At the DFT-HSE06 level, Ga on As's site next to N on As's site in zinc-blende GaAs (F-43m) (charge +1, spin 1/2, about C1 symmetry, nucleus: As with 4 Ga at 2.44 to 2.54 Å, 3.83 Å from the atom with the most spin) (remark: the isotropic part lacks core polarization; in a test radical the isotropic part was over 25% off the all-electron value) shows a Fermi contact hyperfine constant of ⁷⁵As of 46.7 MHz and an axial hyperfine interaction parameter b for ⁷⁵As (where A∥ = a + 2b) of 20.1 MHz.